Task: estimate the PBEsol result for Sc<sub>3</sub>Se<sub>2</sub>S<sub>2</sub> (31-1) (#12).
Answer: surface energy per unit area 0.52 J/m^2

Task: estimate the r2SCAN result for Ca<sub>2</sub>Pd<sub>6</sub>Sb (0001) (#166).
Answer: surface energy per unit area 1.06 J/m^2